bare a-InGaZnO4, surface Ga atom (bonded to 3 O, and to Cl of the adsorbate; 1.9 Å below the adsorbate-free surface's top heavy atom) beside reacted SiH2Cl2 (split into ClH2Si (on O and Zn) and Cl (on Ga)), adsorption density 0.86 nm⁻²
functional: r²SCAN+rVV10
remark: one small patch, and a learned potential made the glass; other products may be lower
Ga-O bond length (min): 1.81 Å
largest bond length d(Ga–O): 1.88 Å
Ga–Cl(ads) bond length: 2.14 Å